When the (1 0 0) surface of Co₂Pt₂Ni₅ [C2/m, no. 12] (10.2 Å thin film) is calculated with r2SCAN+rVV10 (remark: doubtful: it includes the strain energy of another functional's geometry), the surface energy σ is 2.90 J/m². When the (11-20) surface of Zr2Ni3CuGa2 [P3m1] (10.2 Å film) is calculated with r2SCAN+rVV10 (remark: doubtful: it includes the strain energy of another functional's geometry), the surface energy σ is 2.32 J/m². We ran HSE06 on the (1 1 0) surface of CaIr₂Sn₂ [P4/nmm, no. 129] (8.7 Å thin film) (remark: doubtful: it includes the strain energy of another functional's geometry) and found that its surface energy σ is 1.15 J/m². We ran SevenNet-0 (machine-learned potential) on the (1 0 0) surface of BaMnAs₂O₈ [C2/m, no. 12] (4.0 Å thin film) (remark: not the ground state) and found that its surface energy σ is 1.24 J/m². We ran HSE06 on the (001) surface of LaIr4Ge6 [I-42m] (8.9 Å film) (remark: doubtful: it includes the strain energy of another functional's geometry) and found that its surface energy σ is 1.29 J/m². When the (1 0 0) surface of Ca₄BiTe₂I [I4/mmm, no. 139] (6.3 Å thin film) is calculated with LDA (remark: doubtful: it includes the strain energy of another functional's geometry), the surface energy σ is 0.42 J/m². When the (1 0 0) surface of PdFeOTe [P4/nmm, no. 129] (7.7 Å thin film) is calculated with rMS-RPBEl (remark: doubtful: it includes the strain energy of another functional's geometry), the surface energy σ is 0.54 J/m². When the (1 0 0) surface of MoRu₂Ni [Imm2, no. 44] (4.1 Å thin film) is calculated with r²SCAN, the surface energy σ is 2.79 J/m².